DFT results

crystal  symmetry  system  theory  remark  result  expt.
beta-WB  Cmcm  -1.5% uniaxial strain along [001]  r²SCAN  -  mean density of states in a window of roughly ±0.2 eV centred on E_F 0.386 states/eV per atom; mean Fermi speed 6.944 10⁵ m/s; strain-induced change in total energy 3.320 meV per atom; stress along the uniaxial loading direction (positive for tension) -6.557 GPa  -
Ag₅NBr₂  R3̄m  on the lattice of Ag5NI2  PBEsol  -  mean density of states in a window of roughly ±0.2 eV centred on E_F 0.220 states/eV per atom  -
PdNiSi  P3m1  +1.5% uniaxial strain along [1-100]  PBEsol  -  mean density of states in a window of roughly ±0.2 eV centred on E_F 0.507 states/eV per atom; strain-induced change in total energy 0.830 meV per atom; stress along the uniaxial loading direction (positive for tension) 1.070 GPa  -
Li₂NiFeO₄  I4̄m2  -  PBEsol  -  mean density of states in a window of roughly ±0.2 eV centred on E_F 0.529 states/eV per atom; spin polarization near the Fermi level -37.00 %; largest atomic spin magnetic moment 2.957 Bohr magnetons  -
ordered Hf₀.₈Ti₀.₂C  Immm  +1.6% biaxial strain in the (100) plane, other dimensions held  PBEsol  -  mean density of states in a window of roughly ±0.2 eV centred on E_F 0.149 states/eV per atom; strain-induced change in total energy 10.88 meV per atom; average in-plane stress (σ_xx + σ_yy)/2 (tensile > 0) 9.412 GPa  -
Ag₂CuSn  Pmn2₁  -1.6% biaxial strain in the (100) plane  PBEsol  -  mean density of states in a window of roughly ±0.2 eV centred on E_F 0.255 states/eV per atom; strain-induced change in total energy 4.085 meV per atom; average in-plane stress (σ_xx + σ_yy)/2 (tensile > 0) -2.524 GPa  -
TiOCl  Pmmn  -1.5% biaxial strain in the (001) plane  LDA  -  mean density of states in a window of roughly ±0.2 eV centred on E_F 0.441 states/eV per atom; average in-plane stress (σ_xx + σ_yy)/2 (tensile > 0) -3.434 GPa  -
HfWSiPd  Pmmm  on the lattice of HfWSiGe  PBE  -  mean density of states in a window of roughly ±0.2 eV centred on E_F 0.602 states/eV per atom; mean Fermi speed 3.411 10⁵ m/s  -
PtNiGeSi  Pmn21  +2.4% biaxial strain in the (001) plane, other dimensions held  PBEsol  -  mean density of states in a window of roughly ±0.2 eV centred on E_F 0.280 states/eV per atom; strain-induced change in total energy 18.28 meV per atom; average in-plane stress (σ_xx + σ_yy)/2 (tensile > 0) 8.243 GPa  -
Ni₃Cu₃Sn₂  Amm2  -  LDA  -  mean density of states in a window of roughly ±0.2 eV centred on E_F 0.557 states/eV per atom  -
Pb2FeNbO6  P4/mmm  -  SCAN  -  mean density of states in a window of roughly ±0.2 eV centred on E_F 0.117 states/eV per atom; spin polarization near the Fermi level -62.06 %; largest atomic spin magnetic moment 4.083 Bohr magnetons  PbFe0.5Nb0.5O3 (alloy, rhombohedral perovskite, R3): ordered moment 0.8 μB (polycrystal, for Fe, 77 K, neutron diffraction)
MoCo2  Fd-3m  -  LDA (VWN)  -  mean density of states in a window of roughly ±0.2 eV centred on E_F 1.774 states/eV per atom; spin polarization near the Fermi level -19.28 %; largest atomic spin magnetic moment 0.574 Bohr magnetons  -
NbN  P6₃mc  -  LDA  -  mean density of states in a window of roughly ±0.2 eV centred on E_F 0.295 states/eV per atom; mean Fermi speed 3.149 10⁵ m/s  -
TiHfCN  P4/mmm  -  PBE  -  mean density of states in a window of roughly ±0.2 eV centred on E_F 0.293 states/eV per atom; mean Fermi speed 6.691 10⁵ m/s; isotropic shear modulus μ (Hill approximation) 188.9 GPa; VRH-averaged elastic modulus E 455.6 GPa; C11 526.5 GPa; C12 166.0 GPa  -
MgSi₂  R3̄m  +1.6% uniaxial strain along [0001], other dimensions held  r²SCAN  -  mean density of states in a window of roughly ±0.2 eV centred on E_F 0.243 states/eV per atom; mean Fermi speed 7.756 10⁵ m/s  -
Cd₂Bi  P6₃/mmc  at 1.5 GPa  PBE+SOC  doubtful  mean density of states in a window of roughly ±0.2 eV centred on E_F 0.509 states/eV per atom  -
MoCrSe6  Pm  at 3 GPa  rVV10  -  mean density of states in a window of roughly ±0.2 eV centred on E_F 0.340 states/eV per atom  -
TaMoSe₂Te₂  P3m1  -1.2% biaxial strain in the (0001) plane  LDA  -  mean density of states in a window of roughly ±0.2 eV centred on E_F 0.550 states/eV per atom; strain-induced change in total energy 4.216 meV per atom; average in-plane stress (σ_xx + σ_yy)/2 (tensile > 0) -2.444 GPa  -
TiAl3O6  R3  +0.75% biaxial strain in the (0001) plane  rev-vdW-DF2  -  mean density of states in a window of roughly ±0.2 eV centred on E_F 0.482 states/eV per atom; spin polarization near the Fermi level 100 %; largest atomic spin magnetic moment 0.867 Bohr magnetons; strain-induced change in total energy 1.466 meV per atom; average in-plane stress (σ_xx + σ_yy)/2 (tensile > 0) 3.651 GPa  -
HfZr3C4  C2/m  +1.5% biaxial strain in the (010) plane  PBE  doubtful: the k-mesh, or the interpolation on it, may be too coarse  mean density of states in a window of roughly ±0.2 eV centred on E_F 0.150 states/eV per atom  -
ThCr2Si2-type BaRu₂As₂  -  -  SCAN  -  mean density of states in a window of roughly ±0.2 eV centred on E_F 0.336 states/eV per atom  -
Pt₂Ni₂GeSi₃  Pm  -  LDA  -  mean density of states in a window of roughly ±0.2 eV centred on E_F 0.343 states/eV per atom  -
AlCo  Pm3̄m  on the lattice of HfCo  r²SCAN  -  mean density of states in a window of roughly ±0.2 eV centred on E_F 1.005 states/eV per atom; mean Fermi speed 3.427 10⁵ m/s; spin polarization near the Fermi level -67.11 %; largest atomic spin magnetic moment 1.363 Bohr magnetons  -
TiTaWMo  Cmm2  -1.6% biaxial strain in the (010) plane  PBE  -  mean density of states in a window of roughly ±0.2 eV centred on E_F 1.080 states/eV per atom; strain-induced change in total energy 6.880 meV per atom; average in-plane stress (σ_xx + σ_yy)/2 (tensile > 0) -4.649 GPa  -